Task: estimate the r2SCAN+SOC result for In$_6$ZnP$_5$As$_2$ (space group C2) (near configuration) (remark: doubtful: it includes the strain energy of another functional's geometry).
Answer: interaction energy of the pair (negative for attraction) 0.121 eV

Q: What does HSE06 give for the (10$\bar{1}$0) surface of NiAs-type AlP (t$_{film}$ = 18.6 Å)?
A: The work function is 6.09 eV.

Q: What does LDA give for Sn$_3$Ge$_3$Si$_8$ (space group R3m)?
A: The calculated gap between filled and empty levels is 0.000 eV.

Task: estimate the r2SCAN+D3(BJ) result for Sb substituting for Cd (site 3 of 3) in MgCd6Te7 (space group Cm) (1 in 12).
Answer: net spin moment of the cell 1 μB and largest spin moment on one atom 0.421 μB